Al(CH3CH(CH2)CH3)3 adsorbed on Al-terminated Ni2Al3(10-11) by detailed balance with unit sticking on rev-vdW-DF2 (remark: this method missed its lab check on binding energies; some starts fell apart, so it may be short-lived) -> lg(k_des/s⁻¹) at T = 200 °C 3.4, lg(k_des/s⁻¹) at T = 300 °C 6.1, lg(k_des/s⁻¹) at T = 400 °C 7.9
CH3Cl adsorbed on Al/Cu-terminated η2-CuAl(001) (axes b < c < a) by detailed balance with unit sticking on r²SCAN+rVV10//rev-vdW-DF2 (remark: the same calculation in rev-vdW-DF2 missed its lab check on binding energies) -> lg(k_des/s⁻¹) at T = 200 °C 10.2, lg(k_des/s⁻¹) at T = 300 °C 10.9, lg(k_des/s⁻¹) at T = 400 °C 11.4
AlHCl2 on Al-terminated NiAl(100) by detailed balance with unit sticking on optB88-vdW//rev-vdW-DF2 (remark: the same calculation in rev-vdW-DF2 missed its lab check on binding energies) -> lg(k_des/s⁻¹) at T = 200 °C -10.4, lg(k_des/s⁻¹) at T = 300 °C -5.7, lg(k_des/s⁻¹) at T = 400 °C -2.4
Al(CH3CH(CH2)CH3)2Cp adsorbed on Al/Cu-terminated θ-CuAl2(101) by detailed balance with unit sticking on r²SCAN+rVV10//rev-vdW-DF2 (remark: the same calculation in rev-vdW-DF2 missed its lab check on binding energies) -> lg(k_des/s⁻¹) at T = 200 °C 2.3, lg(k_des/s⁻¹) at T = 300 °C 5.1, lg(k_des/s⁻¹) at T = 400 °C 7.1
CH2CNH adsorbed on Co/Si-terminated CoSi2(110) by detailed balance with unit sticking on optB88-vdW//rev-vdW-DF2 (remark: the same calculation in rev-vdW-DF2 missed its lab check on binding energies) -> lg(k_des/s⁻¹) at T = 200 °C -6.4, lg(k_des/s⁻¹) at T = 300 °C -2.1, lg(k_des/s⁻¹) at T = 400 °C 0.9